Calculated properties

At the DFT (PBE) level, the (010) surface of TaNbC2 (C2/m) (4.7 Å film) shows a WF of 4.06 eV.
At the DFT (PBE) level, the rutile TiO2(001) surface (film thickness 8.9 Å) shows a nearest-neighbor distance averaged over all atoms of 1.808 Å, a vertical distance between the film's topmost and bottommost nuclei of 7.687 Å and a min. internuclear distance of 1.780 Å.
At the DFT (PBEsol) level, Ti4MoN5 (C2/m) shows a density of states within about 0.2 eV of the Fermi energy of 0.376 states/eV per atom, a Hill-averaged shear modulus GH of 176.4 GPa and a VRH-averaged elastic modulus E of 444.7 GPa.
At the EAM (force field) level, the WMo(001) surface (Imma) (film thickness 9.0 Å) shows a surface energy σ of 2.40 J/m^2.